DFT results

oxygen vacancy (V_O) close to the interface between amorphous SiO2 and amorphous InGaZnO4 (model 2), site in the amorphous SiO2 film, 2.9 Å off interface 1, CN = 2 (Si)
functional: r²SCAN
remark: one site in one model; shallow levels aren't counted; includes a wider rearrangement of the stack; the carrier is trapped on other atoms nearby
most stable defect charge state with the Fermi energy at the amorphous InGaZnO4 valence-band edge: 2 e
charge state of lowest formation energy at the conduction band minimum of amorphous InGaZnO4: 0.00 e

V_O near the a-Al2O3/a-InGaZnO4 interface, 0.2 Å deep in the a-InGaZnO4 layer measured from interface 1, bonded to 1 Al, 1 Ga and 1 Zn
functional: TASK
remark: one site in one model; shallow levels aren't counted; a lower structure may be missing
most stable defect charge state with the Fermi energy at the amorphous InGaZnO4 valence-band edge: 2 e
charge state of lowest formation energy at the conduction band minimum of amorphous InGaZnO4: 0.00 e